Computed values

[r²SCAN] NpCaSr₂N₄ in Fmm2: formation energy = -1.23 eV/atom